Computed values

* cubic BaF2 in #225, barium interstitial (Ba_{i}): r2SCAN with HSE06 band edges (remark: further charges may be stable) unpaired electrons (charge +2) 0.00, unpaired electrons (charge +1) 1, unpaired electrons (charge 0) 2
* Li2Ba2SbAs in P-6m2, C on Sb's site: r2SCAN+rVV10 with HSE06 band edges unpaired electrons (charge +1) 2, unpaired electrons (charge 0) 1, unpaired electrons (charge -1) 0.00
* NaCuTiS3 in Pnma, Nb on Ti's site: r2SCAN with HSE06 band edges unpaired electrons (charge +1) 0.00, unpaired electrons (charge 0) 1
* Li2PdO2 in Immm, Pd vacancy: r2SCAN with HSE06 band edges (remark: further charges may be stable) unpaired electrons (charge 0) 0.00, unpaired electrons (charge -1) 1, unpaired electrons (charge -2) 0.00
* Rb2Se2 in P-62m, P on Se's site, site 2e at 0 0 0.3: r2SCAN+rVV10 with HSE06 band edges unpaired electrons (charge 0) 1, unpaired electrons (charge -1) 0.00
* MgSnO3 in #161, vanadium dopant on a tin site: r2SCAN with HSE06 band edges unpaired electrons (charge +1) 0.00, unpaired electrons (charge 0) 1, unpaired electrons (charge -1) 2
* ZnGa2GeN4 in #121, vacancy on the gallium sublattice (V_{Ga}): r2SCAN with HSE06 band edges unpaired electrons (charge -3) 0.00
* Lu3AlO6 in #36, fluorine dopant on an oxygen site (F_{O}), 8b site (0.16, 0.02, 0.27): r2SCAN with HSE06 band edges (remark: further charges may be stable) unpaired electrons (charge +1) 0.00, unpaired electrons (charge 0) 1
* wurtzite MgTe, oxygen dopant on a tellurium site (O_{Te}): r2SCAN+rVV10 with HSE06 band edges unpaired electrons (charge +1) 1, unpaired electrons (charge 0) 0.00, unpaired electrons (charge -1) 1
* ZnBe3Se4 in #215, selenium-on-zinc antisite (Se_{Zn}): r2SCAN with HSE06 band edges (remark: further charges may be stable) unpaired electrons (charge +2) 0.00, unpaired electrons (charge +1) 1, unpaired electrons (charge 0) 0.00, unpaired electrons (charge -2) 0.00
* Cu2B2SeS3 in #5, selenium-on-boron antisite (Se_{B}): r2SCAN with HSE06 band edges unpaired electrons (charge +1) 0.00, unpaired electrons (charge 0) 1, unpaired electrons (charge -2) 1, unpaired electrons (charge -3) 0.00
* La3YO6 in #206, magnesium dopant on an yttrium site (Mg_{Y}): r2SCAN with HSE06 band edges (remark: further charges may be stable) unpaired electrons (charge +1) 0.00, unpaired electrons (charge 0) 1, unpaired electrons (charge -1) 0.00